Calculated properties

According to DFT (r2SCAN), orthorhombic Y₂InAl₂ (Cmmm, #65) has a volume of 23.1 Å³ per atom.
According to DFT (r2SCAN), trigonal TlCrRuO₆ (P312, #149) has a volume of 11.7 Å³ per atom.
According to DFT (r2SCAN), rhombohedral AgZn₆Ga (R3̄, #148) has a volume of 15.2 Å³ per atom.
At the DFT (r2SCAN) level, trigonal AcSc(PO₄)₂ (P3̄m1, #164) shows a volume of 13.9 Å³ per atom.